Within PET-OMat-S (machine-learned potential), rhombohedral BaTiP2 (R-3m) (remark: without LO-TO splitting) is found to have a top zone-centre optical mode of 294 cm^-1.
Within PBE0+SOC, triclinic OsSi4P4 (P1) is found to have a theoretical lowest direct bandgap of 3.204 eV.
Within r²SCAN, rhombohedral Y2ZnFe3 (R-3m) (remark: doubtful) is found to have a G_VRH of 23.14 GPa, a polycrystalline Young's modulus (Hill) of 63.17 GPa, an elastic constant C11 of 111.2 GPa, an elastic constant C12 of 76.54 GPa, an elastic constant C13 of 48.21 GPa and an elastic constant C33 of 133.8 GPa.
Within r²SCAN, Co2Ni2Ga3Hg (Fmmm) is found to have an average distance from Hg to its 8 nearest neighbors of 2.560 angstrom.
Within GGA-PBEsol, orthorhombic PtPd2Zn (Pmmm) (at the lattice parameters of PtPd2Al) is found to have an electron-phonon resistivity at 300 K of 14 μΩ cm.
Within HSE, rhombohedral CoCuAl4 (R-3m) is found to have a B0 of 107 GPa.
rhombohedral LaGaF6 (R-3) was studied in SevenNet-l3i5 (machine-learned potential) (remark: doubtful), where its B0 equals 84 GPa.
Within GGA-PBEsol, orthorhombic Zr3MoSi2 (Fmm2) is found to have a longitudinal wave velocity of the polycrystalline aggregate of 6.587 km s⁻¹, a polycrystalline transverse sound velocity of 3.895 km s⁻¹ and a θD from elastic constants of 495.6 K.
cubic VFeCoGe (F-43m) was studied in GGA-PBEsol, where its ρ equals 8.662 g/cm3, its average nearest-neighbor distance ⟨dNN⟩ equals 2.457 angstrom, its lattice parameter a equals 5.675 angstrom and its average of the 8 shortest interatomic distances from the Ge site equals 2.457 angstrom.
Within LDA, Ga5Al3TeSe7 (P3m1) (-2.25% biaxial strain in the (0001) plane) is found to have a theoretical lowest direct bandgap of 0.438 eV.
tetragonal Cs2MgCdAs2 (P-4m2) was studied in HSE, where its V/N equals 32 A^3/atom.
monoclinic Ag3PdNi (P2/m) was studied in r²SCAN (remark: doubtful), where its spin polarization around the Fermi energy equals -45.75 %.
CdZn3Se3Te (Pmm2) was studied in revTPSS (remark: doubtful: it includes the strain energy of another functional's geometry), where its formation energy equals -0.5 eV per atom.
Within r²SCAN, monoclinic In2ZrF6 (C2/m) (-2% uniaxial deformation along [100]) (remark: doubtful: the cell may not be fully relaxed) is found to have a V/N of 19 A^3/atom.
orthorhombic Au2TeSe (Cmc2_1) was studied in GGA-PBEsol, where its ρ equals 10.10 g/cm3, its average nearest-neighbor distance ⟨dNN⟩ equals 2.584 angstrom, its lattice parameter a equals 4.154 angstrom, its unit-cell parameter b equals 11.53 angstrom, its c-axis lattice parameter equals 8.242 angstrom and its average distance from Se to its 4 nearest neighbors equals 2.708 angstrom.
Within rVV10, MgAcSnBr (R-3m) (remark: without LO-TO splitting) is found to have a top zone-centre optical mode of 227 cm^-1.
LaZrNO2 (I212121) was studied in GGA-PBEsol, where its V/N equals 14 A^3/atom.
Within PBEsol+D3(BJ), monoclinic LiC2O2 (C2/m) is found to have a V/N of 11 A^3/atom.
tetragonal MgHgSn2P4 (I-4) (-1.6% uniaxial deformation along [001]) was studied in DD-RSH-CAM, where its theoretical lowest direct bandgap equals 1.249 eV.
Cr3WSb8 (P422) (-2.4% biaxial strain in the (110) plane) was studied in PBEsol+DMFT, where its theoretical Eg equals 0.0 eV.
Within OFR2, TiMn2Ga (Fm-3m) (remark: doubtful) is found to have a V/N of 13 A^3/atom.
cubic NaLiAgSb (F-43m) was studied in r²SCAN, where its me* equals 0.04 m₀.
Within GGA-PBEsol, orthorhombic CaZnAl (Imma) is found to have a lowest zone-centre optic mode frequency (negative when imaginary) of 108.3 cm^-1, an electron-phonon coupling parameter of 0.366 and a 300 K electron mean free path of 9.023 nm.
tetragonal AuGaSnS4 (I-4) was studied in r2SCAN+SOC, where its directional harmonic mean hole mass ⟨1/mh*⟩⁻¹ equals 0.534 m₀.
tetragonal CaZn3Al (I4mm) (at the lattice parameters of SrZn3Al) was studied in r2SCAN+rVV10, where its mean density of states in a window of roughly ±0.2 eV centred on EF equals 0.406 states/eV per atom.
Within SevenNet-l3i5 (machine-learned potential), tetragonal PdAuAg (I4mm) is found to have a formation energy of -0.1 eV per atom.
trigonal LaSc2NS2 (P-3m1) was studied in HSE, where its V/N equals 17 A^3/atom.
rhombohedral NiMoO3 (R-3) ((0001) in-plane biaxial strain of -2%) was studied in GGA-PBEsol (remark: without LO-TO splitting), where its top zone-centre optical mode equals 649 cm^-1.
Mn4CP (I422) (on the lattice of Mn4BC) was studied in MS-B86bl, where its mean density of states in a window of roughly ±0.2 eV centred on EF equals 0.849 states/eV per atom, its spin polarization around the Fermi energy equals 24.86 % and its largest on-site spin moment equals 0.687 μB.
Within PET-OMat-S (machine-learned potential), hexagonal HfTiCSb (P6_3mc) is found to have a G_VRH of 76.08 GPa, a polycrystalline Young's modulus (Hill) of 192.5 GPa, an elastic constant C11 of 219.4 GPa, an elastic constant C12 of 94.77 GPa, an elastic constant C13 of 94.74 GPa and an elastic constant C33 of 223.8 GPa.
monoclinic Pb4STe3 (C2/m) was studied in optB88-vdW, where its theoretical Eg equals 0.8 eV.
Within GGA-PBEsol, hexagonal BaSrMg4Ag6 (P6/mmm) is found to have a V/N of 23 A^3/atom.